Simulation summary

[PET-OMAD-S (machine-learned potential)] Ba2AgAuO4 [C2/m] (remark: without LO-TO splitting): highest zone-center phonon frequency = 551 cm⁻¹
[GGA-PBEsol] GaAlNP [P3m1], at 4.5 GPa (remark: without LO-TO splitting): highest zone-center phonon frequency = 687 cm⁻¹
[r2SCAN meta-GGA] cadmium silicon phosphide (CdSiP2) [Pna2_1] (remark: without LO-TO splitting): highest zone-center phonon frequency = 491 cm⁻¹
[GGA-PBEsol] Hf4SnPbAs6 [I-42m], +0.8% (100) biaxial strain (remark: without LO-TO splitting): highest zone-center phonon frequency = 240 cm⁻¹
[SevenNet-0+D3(BJ) (machine-learned potential)] MgHfSiO5 [C2/c] (remark: without LO-TO splitting): highest zone-center phonon frequency = 971 cm⁻¹
[rVV10] SrCdAsI [R-3m] (remark: without LO-TO splitting): highest zone-center phonon frequency = 169 cm⁻¹
[SevenNet-l3i5 (machine-learned potential)] Hf2NbVN2 [Pm] (remark: without LO-TO splitting): highest zone-center phonon frequency = 569 cm⁻¹
[MACE-MPA-0 (machine-learned potential)] CaLaRhCo [Amm2] (remark: doubtful: it relaxed to a cell whose proportions differ from the given one's by over 8%; without LO-TO splitting): highest zone-center phonon frequency = 226 cm⁻¹
[PET-OMat-S (machine-learned potential)] RuCuBi2O6 [R3], under 4 GPa pressure (remark: not the ground state; without LO-TO splitting): highest zone-center phonon frequency = 582 cm⁻¹
[GGA-PBEsol] In2P3N5 [I-4m2], at 2 GPa (remark: without LO-TO splitting): highest zone-center phonon frequency = 507 cm⁻¹
[AM05] Sr2MgSb2 [Cmc21] (remark: without LO-TO splitting): highest zone-center phonon frequency = 256 cm⁻¹
[PET-OMat-S (machine-learned potential)] In4GaP4As [I-4m2] (remark: without LO-TO splitting): highest zone-center phonon frequency = 325 cm⁻¹
[rVV10] Sn3Se4Te2 [P-3m1], -0.8% [11-20] uniaxial strain (remark: without LO-TO splitting): highest zone-center phonon frequency = 208 cm⁻¹
[PET-OMat-S (machine-learned potential)] HfTiNi2W2 [Imm2] (remark: without LO-TO splitting): highest zone-center phonon frequency = 296 cm⁻¹
[r2SCAN meta-GGA] tetrapalladium sulfide (Pd4S) [P-42_1c], +2% uniaxial deformation along [110], cell otherwise fixed (remark: without LO-TO splitting): highest zone-center phonon frequency = 315 cm⁻¹
[HSE06 hybrid DFT] ordered Hf0.5Zr1.5Cu [P4mm] (remark: without LO-TO splitting): highest zone-center phonon frequency = 205 cm⁻¹